[r2SCAN] β-Si₃N₄, pair made of a H interstitial defect and Mg substituting for Si, charge 0, Cs symmetry, further mode above the host's phonon bands: the 2nd highest of 2, largest on an N with 2 Si and 1 Mg as neighbours: harmonic frequency = 1182 cm⁻¹
[CCSD(T)//PBE0-D3(BJ)] gas-phase reaction MoHF3 → MoF2 + HF (remark: not checked against measurements): reaction enthalpy change, ΔH_rxn (298 K) = 198.3 kJ mol⁻¹
[r2SCAN] amorphous InGaZnO4 (cooled at 3 K/ps), O atom (bonded to 2 In and 1 Ga; 2.83 Å from the defect) at interstitial H (charge +1; as a hydroxyl; nearest metals Ga at 2.5 Å, Ga at 2.6 Å, In at 2.6 Å, In at 2.7 Å and In at 2.7 Å) (remark: such values missed their lab check; a learned potential made the glass): nuclear quadrupole coupling constant C_Q of ¹⁷O = 3.82 MHz, ηQ = 0.77
[scalar-relativistic CCSD(T)] an isolated pair of neutral Ge and Sr atoms, lowest electronic state found, head-on collision, by centre-of-mass energy (remark: not checked against measurements): r_min(E = 1000 eV) = 0.614 Å, r_min(E = 3000 eV) = 0.4299 Å
[HSE06] wurtzite GaN, Na substituting for Ga, charge 0, spin 1, about Cs symmetry, nucleus: N with 3 Ga at 1.87 to 1.88 Å and 1 Na at 2.18 Å, 3.64 Å from the atom with the most spin: isotropic ¹⁴N hfcc = 1.82 MHz, dipolar hyperfine coupling T of ¹⁴N (A∥ = A_iso + 2T) = 1.45 MHz, ¹⁴N nuclear quadrupole coupling constant = -2.08 MHz, quadrupolar asymmetry parameter ηQ = 0.04, spin-up minus spin-down electron count in the atom's Voronoi cell = 0.058 electrons, s-orbital spin population in the atom's PAW sphere = 0.002 electrons
[B2GP-PLYP-D3(BJ)//ωB97X-D3(BJ)] gas-phase dissociation TaCl3(OMe) → TaCl2(OMe) + Cl (remark: not checked against measurements): D_0 = 4.32 eV
[rev-vdW-DF2] acac/Mo(110), 1.75 nm² cell, acac: acetylacetonate (remark: a forced packing, past saturation): work function at an adsorbate density of 3.4 nm⁻² = 3.06 eV, layer-averaged Bader charge of the adsorbates at a surface density of 3.4 nm⁻² = -1.65 e, work function at an adsorbate density of 4.0 nm⁻² = 2.99 eV, layer-averaged Bader charge of the adsorbates at a surface density of 4.0 nm⁻² = -1.51 e, work function at an adsorbate density of 4.6 nm⁻² = 3.47 eV, layer-averaged Bader charge of the adsorbates at a surface density of 4.6 nm⁻² = -1.29 e
[HSE06] interstitial F in amorphous In-Ga-Zn-O with an In:Ga:Zn atomic ratio of 2:1:2, site of a threefold-coordinated fluoride anion at charge -1, F bound to Zn at 2.18 Å and In at 2.30 and 2.45 Å, EF at the bottom of the conduction band, with respect to ½F₂ (remark: a learned potential made the glass; not checked against measurements; one site in one model): formation energy of the defect in the -1 charge state = -2.96 eV
[scalar-relativistic Hartree-Fock] an isolated pair of neutral Ag and Cd atoms, lowest electronic state found, classical scattering by the repulsive part of the potential, by centre-of-mass energy (remark: not checked against measurements): momentum-transfer cross section at 100 eV = 5.46 Å², momentum-transfer cross section at 300 eV = 3.46 Å², momentum-transfer cross section at 1000 eV = 1.92 Å², momentum-transfer cross section at 3000 eV = 1.06 Å²
[harmonic transition-state theory on rev-vdW-DF2] AlI₂(ads) → AlI(ads) + I(ads) on Al-terminated Al₃Ta(110) (remark: this method missed its lab check on barriers): log10 kf(200 °C) in s⁻¹ = 8.8, log10 kf(300 °C) in s⁻¹ = 9.4, log10 kf(400 °C) in s⁻¹ = 9.8
[HSE06 on r2SCAN geometries] amorphous In-Ga-Zn-O (In:Ga:Zn = 2:1:1), Zn atom (neighbours O at 1.91, 1.95 and 2.02 Å; H at 1.72 Å; nearest metal Zn at 2.98 Å; 1.72 Å from the defect) at an O vacancy holding two H (charge +2; as one H on metal and a hydroxyl; the missing O was bonded to 1 In, 1 Ga and 2 Zn; nearest metals In at 1.8 Å, Zn at 2.0 Å, Zn at 2.2 Å, Ga at 2.4 Å and Zn at 3.6 Å) (remark: such values missed their lab check; a learned potential made the glass): nuclear quadrupole coupling constant C_Q of ⁶⁷Zn = -27.6 MHz, ηQ = 0.72
[HSE06] HfZrO₄ (Pc, monoclinic), Cu substituting for Hf, spin-polarized, total moment 3 μB at charge state +2 and 4 μB at charge state +1, not the lowest-energy structure but a metastable one at charge state +1 (remark: the same atoms are lower as another defect; one charge is never the lowest (negative U); the host also self-traps holes; such barriers missed their lab check, and real ones can be far lower): classical barrier for hole capture at charge state +1 (configuration-coordinate diagram) = 0.01 eV, Eb (Marcus), hole capture, q = +1 = 0.01 eV
[PBE0-D3(BJ)//ωB97X-D3(BJ)] gas-phase DEA reaction GeClI + e⁻ → GeCl⁻ + I (remark: not checked against measurements): thermochemical threshold at 0 K = 1.50 eV
[rev-vdW-DF2//r2SCAN+rVV10] SF6 adsorbed on bare anatase TiO2(101), coverage 0.86 per nm², intact (remark: not checked against measurements): adsorption energy (negative if bound) = -0.23 eV
[r2SCAN+rVV10] tricarbonyl(1,3-cyclohexadiene)ruthenium adsorbed on Si(100)-(2×1), with one H on each dimer atom, coverage 0.85 per nm², intact: closest-contact distance between adsorbate Ru and surface H atoms not bonded to each other = 3.26 Å
[r2SCAN with semicore states] In-Ga-O in the amorphous phase (In:Ga at. ratio 1:1), In atom (bonded to 6 O at 2.07 to 2.45 Å), undefected host, quenched structure no. 2 (remark: such values missed their lab check, which had only other elements; a learned potential made the glass): indium-115 quadrupolar coupling C_Q = -244 MHz
[HSE06 on r2SCAN geometries] In-Ga-O in the amorphous phase (In:Ga at. ratio 3:1), Ga atom (bonded to 4 O; 2.84 Å from the defect) at an O vacancy holding two H (charge +2; as one H on metal and a hydroxyl; the missing O was bonded to 1 In and 2 Ga; nearest metals In at 1.8 Å, Ga at 1.8 Å, Ga at 2.7 Å, Ga at 2.9 Å and Ga at 3.5 Å) (remark: such values missed their lab check; a learned potential made the glass): ⁷¹Ga C_Q = 12.1 MHz
[PBEsol] monoclinic (P21/c) HfO2 with Y on 3.12% of the cation sites and Nb on 3.12% of the cation sites, stress-free, one quasi-random Hf30YNbO64 cell (remark: not checked against measurements): energy difference from the polar Pca2_1 phase, E − E(Pca2_1) = -57.2 meV per formula unit
[ωB97M-V//ωB97X-D3(BJ)] gaseous Ru(cyclo[C(CHCH3)CHCHCHCHCH])(chd), chd: 1,3-cyclohexadiene: spin multiplicity of the ground state = 2
[r2SCAN+rVV10] a-SiOCN containing 11 at.% H (Si₄₀O₄₀N₁₈C₁₀H₁₄ cell), one N2 molecule, at one cell's bottleneck, in a ring of 10 Si, 2 C, 2 N and 6 O atoms, centred 2.19 Å from the nearest atom of the undisturbed glass, closest contact N to H 2.31 Å (remark: the glass is a bond-switching model; for the intact gas, which may also react with the glass): length of the diffusive jump over the energy barrier = 6.3 Å, largest net host-atom displacement for the hop across the barrier = 0.5 Å, diffusion barrier of that individual hop from its less stable site, with coarser settings = 0.78 eV, single-hop migration barrier from the deeper site (coarser settings) = 1.09 eV
[B2GP-PLYP-D3(BJ)//ωB97X-D3(BJ)] I⁻ + InBr₂⁺ ion-pair channel of gas-phase InBr₂I under electron impact (remark: not checked against measurements): thermochemical threshold at 0 K = 7.49 eV
[transition-state theory on r2SCAN+rVV10] a-Al₂O₃ with an OH site density of 7.2 sites/nm², reaction O-H* + HfCp(OMe)3 → O-Hf(OMe)3* + CpH (HfCp(OMe)3 = (cyclopentadienyl)trimethoxohafnium), 1.11 nm² supercell, gas pressure 10 Pa (remark: this method missed its lab check on sticking probabilities; a higher saddle may lie on the way; a lower path may exist; crowded by its periodic images; one patch of a glass that a learned potential made; other bonds change too; the slab has a lower form; with estimated vibrations): lg(A/s⁻¹) for the forward reaction of the adsorbed reactant, T = 250 °C = 13.1, log10 of the surface reaction rate constant relative to the adsorbed state, k in s⁻¹, T = 250 °C = 3.1
[r2SCAN-D4//rev-vdW-DF2] solid Zr(acac)3(OiPr), molecular crystal, space group Pna21, 4 formula units per primitive cell (remark: the same calculation in rev-vdW-DF2 missed its lab check on differences between like compounds): electronic sublimation energy (no vibrational corrections) = 137.9 kJ mol⁻¹, ΔH_subl at 298 K (est., static energy less 2RT) = 133.0 kJ mol⁻¹, D4 contribution to ΔE_sub (static) = 88.3 kJ mol⁻¹
[scalar-relativistic r2SCAN] an isolated pair of neutral As and Tc atoms, lowest electronic state found, spin-unrestricted: mean-square total spin ⟨S²⟩ at a distance of 2.2 Å = 6.35
[CCSD(T)//ωB97X-D3(BJ)] gas-phase dissociative electron attachment e⁻ + InH2(NMe2) → InH(NMe2)⁻ + H (remark: not checked against measurements): thermochemical threshold at 0 K = 1.38 eV
[HSE06 on r2SCAN+rVV10 geometries] non-polar orthorhombic (Pbcn) HfO2 with B on 6.25% of the cation sites and compensating vacancies on 1.56% of the O sites, stress-free, one quasi-random Hf30B2O63 cell (remark: not checked against measurements): highest occupied state relative to that of the ferroelectric Pca2_1 phase (anion alignment) = -0.16 eV, CBM relative to the polar Pca21 phase's CBM, anion-aligned = -0.11 eV
[PBE0-D3(BJ)] gaseous Ir(Me-amd)3, Me-amd: N,N'-dimethylacetamidinato: d(Ir-N), centre to ligand = 2.060 Å, IAO atomic charge at the Ir centre = 0.98 e, QTAIM charge on the central Ir = 1.29 e
[ωB97X-D3(BJ)] gaseous RuEt(CO)⁻, singlet, anion of: carbonyl(ethyl)ruthenium (remark: a ground state's spin is unsure): min. Ru-C distance (centre to ligand) = 1.775 Å, longest center-to-ligand Ru–C distance = 2.013 Å, angle between two Ru–C bonds = 101 degrees
[r2SCAN+rVV10//rev-vdW-DF2] surface reaction SiH₂(CH₃)₂_ads → SiH(CH₃)₂_ads + H_ads on single-crystal Ru(0001) (remark: the same calculation in rev-vdW-DF2 missed its lab check; it probably has a faster way to split; no saddle was found on the path; a reactant or product has no intact minimum): E_max(proposed path) − E(gas-phase reactant) = -2.97 eV
[r2SCAN+rVV10] TiCl₄ on the pristine bixbyite Y₂O₃ (111) surface, adsorbed without dissociation, 0.52/nm² (remark: at best metastable, as a reacted form is lower in r2SCAN+rVV10): q_ads (Bader, net) = -0.54 e, vacuum-level change caused by the adsorbate = 0.54 eV
[r2SCAN] amorphous In-Ga-Zn oxide (In:Ga:Zn = 4:2:3), O atom (bonded to 2 In and 2 Zn; 3.38 Å from the defect) at interstitial H (charge -1; as H on metal; nearest metals In at 1.7 Å, In at 2.4 Å, In at 3.1 Å, Zn at 3.3 Å and Zn at 3.6 Å) (remark: not checked against measurements; a learned potential made the glass; usually not the lowest form at this charge; without the cell's charged background, about 0.2 eV higher per unit of positive charge; with the core hole its sign may differ): O 1s BE shift (initial state only) vs. mean O BE of the defect-free film = -0.23 eV, initial-state oxygen 1s core-electron binding energy minus that of the same atom without the defect = -0.17 eV
[r2SCAN+rVV10 on r2SCAN geometries] Ag atom dissolved interstitially in amorphous As₂Se₃, +1 charge state, Fermi level at the middle of the gap, averaged over supercells using the most stable site in each (remark: not checked against measurements; a learned potential made the glass; the guest binds to a flaw of the glass in some cells): formation energy in the Ag-rich limit (bulk Ag reference) = 0.00 eV, solution energy referenced to the isolated Ag atom = -3.17 eV